Calculated properties

crystal; space group; functional; mean bond length between the Ir site and its 6 nearest neighbours [Å]
Zr2Co2NiIr; C2/m; r2SCAN meta-GGA; 2.509